Crystal, Space group, Case, Method, Result
hafnium zinc nitride (Hf3Zn3N), "Fd-3m, #227", "substitutional S impurity at the N site, 1 of 4 replaced", DFT-PBEsol, electronic density of states near the Fermi level (within about 0.4 eV) 0.561 states/eV per atom
La2Ir2RhHg intermetallic, "C2/m, #12", -, DFT-r2SCAN, electronic density of states near the Fermi level (within about 0.4 eV) 0.657 states/eV per atom; ΔH_mix relative to La2Rh3Hg (R-3m) and La2Ir3Hg (R-3m) -2.328 meV/atom
MgV2O4, I41/amd, "Li substituting for V, 1 in 8", r²SCAN+D3(BJ)-ATM, electronic density of states near the Fermi level (within about 0.4 eV) 0.313 states/eV per atom; net spin magnetic moment per cell 0.069 μB; highest spin moment of any atom 1.598 μB
W3TaSSe7, "Pm, #6", -, GFN1-xTB (tight binding), electronic density of states near the Fermi level (within about 0.4 eV) 0.379 states/eV per atom